Simulation summary

At the HSE06, as a correction to r²SCAN+rVV10 level, Cu2ZnSnTe2Se2 (100) in C2, no. 5 shows an E_vac − E_VBM (HSE06) of 5.05 eV and a HSE06 electron affinity of the most stable surface of 4.26 eV.

According to HSE06, as a correction to r²SCAN+rVV10, LaGaTe2 (10-14) in R-3m, no. 166 has an E_vac − E_VBM (HSE06) of 3.92 eV and a HSE06 electron affinity of 3.13 eV.

At the HSE06, as a correction to r²SCAN+rVV10 level, RbInO (100) in C2/m, no. 12 shows an E_vac − E_VBM (HSE06) of 3.37 eV and a HSE06 electron affinity of 2.20 eV.

At the HSE06, as a correction to r²SCAN+rVV10 level, the (10-12) surface of Mg2ZnO3 in P-3m1 shows an E_vac − E_VBM (HSE06) of 6.01 eV and a HSE06 electron affinity of 0.97 eV.

At the HSE06, as a correction to r²SCAN+rVV10 level, Tl3TaSe4 (110) in I-43m, no. 217 shows an E_vac − E_VBM (HSE06) of 5.59 eV and a HSE06 electron affinity of 2.80 eV.

At the HSE06, as a correction to r²SCAN+rVV10 level, CuInTe2 (110) in I-42d, no. 122 (atoms: as cut, against: water) shows an E_vac − E_VBM (HSE06) of 4.90 eV and a HSE06 electron affinity of 3.88 eV.

At the HSE06, as a correction to r²SCAN+rVV10 level, Ga4SnSb2Te (110) in I-42m, no. 121 shows an E_vac − E_VBM (HSE06) of 4.75 eV and a HSE06 electron affinity of 3.98 eV.

At the HSE06, as a correction to r²SCAN+U+rVV10 level, trirutile-type Bi2MgO6 (110) (remark: about 1.5 eV less on a face of like energy; a learned potential puts a cut that couldn't be used 0.08 J/m² lower) shows an E_vac − E_VBM (HSE06) of 8.91 eV and a HSE06 electron affinity of the most stable surface of 7.82 eV.

According to HSE06, as a correction to r²SCAN+rVV10, Cu2ZnGeTe2S2 (100) in C2, no. 5 (remark: about 0.5 eV more on a face of like energy) has an E_vac − E_VBM (HSE06) of 5.01 eV and a HSE06 electron affinity of the most stable surface of 3.75 eV.

According to HSE06, as a correction to r²SCAN+rVV10, MgZn3Se4 (110) in I-42m, no. 121 has an E_vac − E_VBM (HSE06) of 6.45 eV and a HSE06 electron affinity of 3.71 eV.

At the HSE06, as a correction to r²SCAN level, BaTeO3 (001) in P21/m, no. 11 (atoms: as cut, against: SiC) shows an E_vac − E_VBM (HSE06) of 6.12 eV and a HSE06 electron affinity of 2.23 eV.

At the HSE06, as a correction to r²SCAN+rVV10 level, the (10-2) surface of Zn2TeCl3 in P21/c (against: TiO2) shows an E_vac − E_VBM (HSE06) of 7.51 eV and a HSE06 electron affinity of 4.06 eV.

At the HSE06, as a correction to r²SCAN+rVV10 level, the (010) surface of Li2MgSiO4 in Pc (atoms: as cut, against: water) shows an E_vac − E_VBM (HSE06) of 6.31 eV and a HSE06 electron affinity of -0.66 eV.

At the HSE06, as a correction to r²SCAN+U+rVV10 level, the (010) surface of Li4Ni3Sn(PO4)4 in Pm (remark: from the mean of two faces 0.5 eV apart; a learned potential puts a cut that couldn't be used 0.31 J/m² lower) shows an E_vac − E_VBM (HSE06) of 5.78 eV and a HSE06 electron affinity of the most stable surface of 2.61 eV.

According to HSE06, as a correction to r²SCAN+rVV10, Sn4(CO3)Br6·H2O (010) in P21/m, no. 11 has an E_vac − E_VBM (HSE06) of 6.74 eV.

According to HSE06, as a correction to r²SCAN+rVV10, wurtzite-derived β-CuGaO2 (100) has an E_vac − E_VBM (HSE06) of 6.17 eV and a HSE06 electron affinity of the most stable surface of 4.76 eV.